{"formula": "an N dangling bond (backed by two Ga and one Al) near the interface of Si3N4 on the polar faces of Al0.25Ga0.75N", "case": "1.1 Å into the Al0.25Ga0.75N from interface 2, the N face, (000-1), of Al0.25Ga0.75N against Si3N4", "xc": "TASK", "remark": "one site in one model; shallow levels aren't counted", "stable charge state at the VBM of Al0.25Ga0.75N [e]": 0.00, "thermodynamically stable charge state at E_F = E_CBM in Al0.25Ga0.75N [e]": -1}
{"formula": "amorphous SiO2 with 4.1 OH groups/nm²", "case": "Cl atom (bonded to Hf; accepting an H bond from O; one of 4 alike) of intact adsorbed HfCl4, adsorbed at a surface density of 0.69 × 10¹⁴ per cm²", "xc": "r2SCAN ΔSCF on r2SCAN+rVV10 geometries", "remark": "not checked against measurements; one small patch, and a learned potential made the glass; the surface is metastable, as it has a lower form", "Cl 2p3/2 XPS chemical shift referenced to the Cl atom bonded to Hf in the free HfCl4 molecule [eV]": -1.96, "Cl 2p3/2 XPS shift due to initial-state effects, relative to Hf-bound Cl in HfCl4 vapor [eV]": -1.16, "final-state term of ΔBE(Cl 2p3/2) vs. gas-phase HfCl4 (reference Cl bonded to Hf) [eV]": -0.80}
{"formula": "an extra Zn atom in amorphous InGaZnO4", "case": "charge +2, mean over cells", "xc": "r²SCAN", "remark": "a learned potential made the glass", "Q_Bader(Zn) at the initial minimum of the migration path [e]": 1.31, "net spin moment at the start of migration [μB]": 0, "d_NN(Zn) in the initial state of migration [Å]": 1.94, "strain energy of the glass in the initial state of migration [eV]": 2.42}
{"formula": "Cl on O's site in amorphous In-Ga-Zn oxide (In:Ga:Zn = 4:2:3)", "case": "at an O site originally bonded to In at 2.05 Å, In at 2.10 Å, In at 2.11 Å", "xc": "DD-PBE0", "remark": "a learned potential made the glass; not checked against measurements; one site in one model; includes a lasting rearrangement of the glass", "transition level ε(+/−) measured down from the CBM [eV]": -0.44}